Simulation summary

PBEsol+U run on UO3 in P212121, (100) surface, 10.4 Å film finished: IP = 6.89 eV
HISS run on ordered BiSbSe1.5Te1.5, neutral antimony antisite on the tellurium site (Sb_Te) (3-fold site) in a sheet, supercell size: 20 atoms (remark: doubtful) finished: IP = 5.55 eV